Computed values

Q: What does r2SCAN give for ScCoCuGa (F-43m, #216)?
A: The density of states at the Fermi energy is 0.42 per eV per atom.